First-principles data

HSE06 hybrid DFT gives a pair made of N at the O position and Hf at the Al position in theta-Al$_2$O$_3$ (lowest-energy configuration for each charge state) (remark: not checked against measurements) a defect relaxation volume for q = 0 of 13.1 Å³, a slope of the defect formation energy versus biaxial strain in the (001) plane (tensile positive) for charge state 0 of -276 meV/% and a dE_f/dε (uniaxial stress ∥ [100], tensile ε > 0, q = 0) of -81 meV/%.
HSE06 hybrid DFT predicts that lanthanum–yttrium co-doped tetragonal HfO$_2$ (P42/nmc), on 3.12% and 3.12% of cation sites respectively, with 1.56% of O sites vacant as compensation (zero stress, one Hf$_{30}$LaYO$_{63}$ special quasirandom structure (SQS)) (remark: not checked against measurements; the tetragonal cell is distorted, and is tetragonal only on average) has a minimum pseudocubic lattice parameter of 5.102 angstrom, an intermediate pseudocubic lattice parameter of 5.105 angstrom and a longest edge of the pseudocubic cell of 5.186 angstrom.
optB88-vdW//rev-vdW-DF2 gives the reaction Ru(CH2CHCH2)2(cod)* → Ru(CH2CHCH2)(cod)* + CH2CHCH2* on Ru(0001) precovered with 7.5 NH per nm² (1.59 nm² cell, cod: 1,5-cyclooctadiene) (remark: the same calculation in rev-vdW-DF2 missed its lab check on clean surfaces' barriers; the layer has a lower arrangement that the search missed) an activation energy from the adsorbed reactant of 1.32 eV and an apparent activation barrier, referenced to the gas-phase reactant of 0.26 eV.
r2SCAN meta-GGA predicts that an O atom (bonded to 3 Ga; 2.65 Å from the defect) at an O vacancy holding one H (charge +1; as H on metal; the missing O was bonded to 2 Ga and 1 Zn; nearest metals Zn at 1.9 Å, Ga at 2.0 Å, Ga at 2.5 Å, Ga at 3.1 Å and Ga at 3.2 Å) in a-Ga-Zn-O (cation ratio Ga:Zn = 2:1) (remark: such values missed their lab check; a learned potential made the glass) has a ¹⁷O quadrupolar coupling constant C_Q of 6.74 MHz and an EFG asymmetry parameter η of 0.30.
PBE0-D3(BJ) on r2SCAN+rVV10 geometries gives the reaction W-O + H2 → W-H + H-O of one molecule with one W-O bond in amorphous WO3 (at one 1.7 Å bond picked for a low product, with the attacked W bonded to 4 O, and the leaving O to 1 W) (remark: the same calculation in r2SCAN+rVV10 missed its lab check on reaction energies; a learned potential made the glass; other bonds change too; its cells are open ones, with large voids; the search is unsure in glasses with a metal; reducing the cations instead may be far more favourable; the attacked bond doesn't fully break) an energy of the product minus that of the free molecule plus the empty glass of -0.59 eV.
HSE06 ΔSCF on r2SCAN geometries predicts that the nearest metal to an H on metal at an O vacancy holding one H (charge -1; with two electrons trapped on metals) in low-density amorphous InGaZnO$_4$ (5.53 g/cm³) (remark: not checked against measurements; a learned potential made the glass; without the cell's charged background, about 0.2 eV higher per unit of positive charge; most sites may ionize in a larger cell; some sites include a lasting rearrangement of the glass; most sites are probably less stable than at charge +1) has a Zn 2p ⟨ΔE$_b$⟩ over 8 Zn sites (zero at the mean Zn binding energy of the film without defects) of 0.14 eV, a Zn 2p BE shift vs. the defect-free film's Zn mean (lowest of 8 Zn sites) of -0.31 eV and a Zn 2p core-level binding energy shift relative to the Zn average in the defect-free film (maximum over 8 sites where the atom is Zn) of 0.45 eV.
HSE06 on r2SCAN geometries predicts that an O atom (bonded to 3 In and 1 Zn; 3.11 Å from the defect) at an O vacancy with one H 4.2 Å away (charge -1; as H on metal; the missing O was bonded to 4 Zn; the metals nearest to the vacant site are Zn at 1.5 Å, Zn at 1.7 Å, In at 2.1 Å, Zn at 2.7 Å and Zn at 3.3 Å) in amorphous In-Ga-Zn oxide (In:Ga:Zn = 1:1:4) (remark: such values missed their lab check; a learned potential made the glass; it may ionize in a larger cell; metals trap two of the electrons, and in HSE06 such forms are almost never as stable as charge +1) has a ¹⁷O quadrupolar coupling constant C_Q of -2.22 MHz.
RPBE//rev-vdW-DF2 gives the dissociation of adsorbed CH$_3$CH$_2$OH into adsorbed CH$_2$CH$_2$OH and H on Cl-precovered Mo(110) (8.9 Cl atoms per nm²) (1.12 nm² of surface per periodic cell) (remark: the layer rearranges into a higher form than its reference, and a lower one may exist; it binds differently on the clean surface) a coverage-induced shift of the transition-state energy from its clean-surface value, both relative to the gas phase of 2.04 eV.